Computed values

Task: estimate the r²SCAN result for Bi2Cl9 [R-3, No. 148].
Answer: computed band gap 1.18 eV